Calculated properties

At the PBEsol (partly with r²SCAN force constants) + T-matrix level, Nb on C's site in 3C-SiC (F-43m) (charge +3, Nb relaxed off the site, like an interstitial beside a vacancy) (remark: not checked against measurements; the defect's scattering is probably a little low; a charged defect's resonance can depend on the cell's size) shows a lowest resonance frequency of phonon scattering from scattering phase shifts, sharp and broad resonances alike of 4.4 THz.

According to PBEsol (partly with r²SCAN force constants) + T-matrix, lithium replacing hafnium in monoclinic hafnium(IV) oxide (No. 14) (defect charge of -3) (remark: not checked against measurements; the defect's scattering is probably a little low; a charged defect's resonance can depend on the cell's size; the host's anharmonic force constants fit less well than usual; rough, as an atom is too loosely held to be harmonic) has a lowest resonance frequency of phonon scattering from scattering phase shifts, sharp and broad resonances alike of 4.4 THz.

At the HSE06 (partly with r²SCAN force constants) + T-matrix level, oxygen replacing phosphorus in zinc-blende aluminum monophosphide (No. 216) (charge state +1, O relaxed off-center) (remark: not checked against measurements; the defect's scattering is probably a little low; a charged defect's resonance can depend on the cell's size) shows a lowest resonance frequency of phonon scattering from scattering phase shifts, sharp and broad resonances alike of 6.4 THz.